Simulation summary

According to r2SCAN+rVV10, Ir1 O7 Ta2 (P4/mbm, tetragonal) has a net magnetization of 0.04 Bohr magnetons per atom.

At the r²SCAN level, B3 Co4 Fe3 (P6_3mc, hexagonal) shows a net magnetization of 1.24 Bohr magnetons per atom.

According to r²SCAN, InAl3P4 (P-43m) has a net magnetization of 0.00 Bohr magnetons per atom.

According to r²SCAN, ZnS (zinc sulfide) (P6_422, hexagonal) has a net magnetization of 0.00 Bohr magnetons per atom.

According to r2SCAN+rVV10, Al2Se3 (aluminum selenide) (P2_1/m, monoclinic) has a net magnetization of 0.00 Bohr magnetons per atom.

At the r2SCAN+rVV10 level, Ir2 O6 Sn1 (Pmn2_1, orthorhombic) (remark: the magnetic order is undecided) shows a net magnetization of 0.00 Bohr magnetons per atom.

At the r²SCAN level, PdSnGe (P21/m) shows a net magnetization of 0.00 Bohr magnetons per atom.

At the r²SCAN level, B1 Ir2 Sc6 (P4/mmm, tetragonal) (remark: the magnetic order is undecided) shows a net magnetization of 0.20 Bohr magnetons per atom.

At the r2SCAN+rVV10 level, Hf2S5 (Pmma) shows a net magnetization of 0.00 Bohr magnetons per atom.

According to r²SCAN, Sr2In3N2 (P2/m) has a net magnetization of 0.00 Bohr magnetons per atom.

According to HSE06+D3, F2 Hf1 O5 Te2 (Cmme, orthorhombic) has a net magnetization of 0.00 Bohr magnetons per atom.

At the r2SCAN+rVV10 level, Ni3 Sb4 Ti1 (P3m1, trigonal) shows a net magnetization of 0.00 Bohr magnetons per atom.

According to r²SCAN, Fe1 Ir1 V2 (P-4m2, tetragonal) has a net magnetization of 0.00 Bohr magnetons per atom.

At the r²SCAN level, Ca1 Nd1 Ni6 (R3m, rhombohedral) (remark: 4f moments left out; the magnetic order is undecided) shows a net magnetization of 0.19 Bohr magnetons per atom.

At the r²SCAN level, Na1 Nb1 O6 Sr1 V1 (Fdd2, orthorhombic) shows a net magnetization of 0.00 Bohr magnetons per atom.

According to r2SCAN+U, Fe3 Li3 Ni2 O8 (P4_332, cubic) has a net magnetization of 0.94 Bohr magnetons per atom.